Simulation summary

compound & space group & theory & result \\
\hline
triclinic C$_4$H$_6$N$_2$O$_4$S & P$\bar{1}$, No. 2 & r2SCAN+rVV10 & occupation n_2p per N atom 3.4; mean energy of the filled nitrogen 2p states measured from the valence band edge -5.45 eV; occupation n_3p per S atom 1.3; mean energy of the filled sulfur 3p states measured from the valence band edge -5.88 eV \\
Pd5Cu2Au4 & C2/m & r2SCAN meta-GGA & occupation n_4d per Pd atom 9.4; centre of gravity of the occupied Pd 4d states with respect to the Fermi energy -2.24 eV; occupation n_3d per Cu atom 9.8; centre of gravity of the occupied Cu 3d states with respect to the Fermi energy -1.99 eV; occupation n_5d per Au atom 9.7; centre of gravity of the occupied Au 5d states with respect to the Fermi energy -4.19 eV \\